Q: What does r2SCAN+rVV10 give for the reaction Si-O + CH3OH → Si-OCH3 + H-O of one molecule with one Si-O bond in SiO2 (amorphous) (at one 1.63 Å bond picked for a low transition state, with the attacked Si bonded to 4 O, and the leaving O to 2 Si at an angle of 125° to the bond) (remark: not checked against measurements; a learned potential made the glass)?
A: The pre-reactive complex energy relative to the separated reactants (free molecule and empty glass) is -0.24 eV.

Q: What does PBEsol ΔSCF on r2SCAN geometries give for a complex of a substitutional Zn atom and a substitutional Sb atom in diamond cubic Si (charge -1, atom: Zn with 3 Si at 2.32 Å and 1 Sb at 2.57 Å, part of the defect) (remark: such values missed their lab check, which had only other elements; one k-point can split like atoms by about 0.3 eV)?
A: The Zn 2p BE shift referenced to the zinc-on-silicon defect with charge -2 is 0.50 eV.

Q: What does r²SCAN give for a freestanding 1.83-nm-thick (111)-oriented thin film of W (Im-3m, no. 229) (20 atomic layers)?
A: The Fermi-level DOS per atom is 0.383 states/(eV atom).

Q: What does GGA-PBEsol give for Cl on O's site in a stack of amorphous HfO2 and amorphous SiO2 between TiN(001) electrodes with 1.7 more O per nm² (2.4 Å from the electrode's outer plane at interface 1 (with the amorphous HfO2), at a site bonded to 2 Hf + 1 Ti, 8.6×10¹³ per cm²) (remark: one site in one model; includes a wider rearrangement of the stack; not checked against measurements)?
A: The formation energy with the electron reservoir at the electrode Fermi level and Cl2 and O2 molecules as the atomic reservoirs is 4.28 eV.

Q: What does r2SCAN+rVV10 give for the reaction Sc* + 3 F* + CH4(g) → Sc vacancy + ScF2(CH3)(g) + HF(g) at a top Sc atom (originally bonded to 6 F) on ScF3(100) at its sixfold site (1.62 nm² cell) (remark: this method missed its lab check on which materials etch; includes a rearrangement of the surface; the vacancy's form may be peculiar to r2SCAN+rVV10)?
A: The overall energy of reaction per atom etched is 7.23 eV.

Task: estimate the r2SCAN on r2SCAN+rVV10 geometries result for a C atom (bonded to 3 H and N; one of 8 alike) of intact adsorbed Mo(NMe2)4 on adsorbate-free Ru(0001) (coverage 0.99 per nm²).
Answer: ground-state Bader charge of C 0.29 e, Bader charge of C with the core hole (hole charge included) -0.81 e, adsorbate's uptake of Bader electrons in response to core ionisation (overstates the charge transfer) 0.67 and range of initial-state C 1s core-level shifts among like atoms (max − min) 0.74 eV

Q: What does HSE06 at r2SCAN's lattice give for a vacancy of O next to interstitial H in HfZrO4 (Pc) (polar orthorhombic phase, Hf and Zr in alternate (001) planes, charge +1, at a 3-fold site of O, C1 symmetry, local vibrational mode: the highest of 3) (remark: the H fills the vacancy; the structure may be metastable in r2SCAN)?
A: The wave number within the harmonic approximation is 1292 cm^-1.

Task: estimate the r²SCAN result for slip by 1/2[11-1] on (011) in In (I4/mmm) (remark: not checked against measurements).
Answer: unstable stacking-fault energy, relaxed only along the normal 47.6 mJ/m², fractional slip displacement at the energy maximum, relaxed only along the plane normal 0.4 and ideal shear strength (atoms relaxed only normal to the slip plane) 0.60 GPa

Q: What does rev-vdW-DF2 give for interstitial Ti inside the layer in free-standing monolayer 2H-WSe2 (remark: the same atoms are lower as another defect; not checked against measurements)?
A: The binding energy of the free neutral atom to the sheet (positive if bound) is 2.20 eV.

Task: estimate the transition-state theory on r2SCAN+rVV10 (no better than guessing on published processes) result for the initial uptake of bis(ethylcyclopentadienyl)ruthenium after the inhibitor 3-hexyne (100 Pa; a full layer wherever it stays) on bare W(110) versus methylated amorphous SiO2 (a model of SiOCH), with 2.8 Si-CH3 and 1.4 OH per nm² (precursor at 10 Pa) (remark: this method missed its lab check on sticking probabilities; first steps on ideal surfaces, not a film's selectivity; one patch of a glass that a learned potential made; the limits are for a further step that takes 1 s or no time; the slab may have a lower form; this approach missed its lab check on selectivity; uptake on SiOCH may be too high; uptake on W(110) is rough).
Answer: lower bound on log10(r_uptake on W(110) / r_uptake on SiOCH) at 150 °C 1.6 and upper limit of the common logarithm of the uptake rate on W(110) divided by that on SiOCH, 150 °C 5.6

Task: estimate the HSE06 on r2SCAN geometries result for an O atom (bonded to 2 In and 1 Zn; 2.62 Å from the defect) at an O vacancy holding two H (charge 0; as two H on metals; the missing O was bonded to 4 In; nearest metals In at 2.1 Å, In at 2.2 Å, In at 2.6 Å, In at 2.6 Å and In at 3.3 Å) in amorphous In-Ga-Zn oxide (In:Ga:Zn = 4:2:3) (remark: such values missed their lab check; a learned potential made the glass).
Answer: ¹⁷O C_Q 4.77 MHz

Task: estimate the ωB97M-V//ωB97X-D3(BJ) result for the gas-phase dissociation OtBu⁺ (rearranged) → tBu⁺ + O (parent molecule: tert-butoxyl radical) (remark: not checked against measurements).
Answer: ΔE of dissociation at 0 K 4.76 eV

Q: What does HSE06 on r2SCAN+rVV10 geometries give for AlN in the flat-layer P6_3/mmc-type hexagonal structure (planarity imposed), 16.7% of cation sites occupied by Sc (clamped to the wurtzite phase's (0001) plane at -3% biaxial strain, one quasi-random Al40Sc8N48 cell) (remark: not checked against measurements)?
A: The relative energy with respect to the wurtzite film is 580.1 meV per formula unit.

Q: What does r²SCAN give for wurtzite GaN with Sc on 25% of the cation sites ((0001) film at 0% biaxial strain, one quasi-random Ga36Sc12N48 cell, single domain) (remark: not checked against measurements)?
A: The elastic tensor component C11 is 300 GPa, the elastic tensor component C12 is 138 GPa, the elastic tensor component C13 is 117 GPa, the elastic tensor component C33 is 270 GPa and the elastic tensor component C44 is 82 GPa.

Q: What does LAK on r2SCAN geometries give for the 3C polytype of SiC (F-43m) in which phosphorus substitutes for 0.926% of the silicon atoms (4.5×10²⁰ dopants per cm³) (periodic array of neutral dopants, at the undoped r2SCAN lattice, no spin-orbit coupling) (remark: not checked against measurements)?
A: The calculated undoped band-gap energy E_g0 is 2.135 eV.

Q: What does PBE0-D3(BJ)//ωB97X-D3(BJ) give for electron attachment to an isolated Zn(CF3)2 molecule with dissociation into neutral Zn(CF3) and the CF3⁻ anion (remark: not checked against measurements)?
A: The thermochemical threshold at 0 K is 1.35 eV.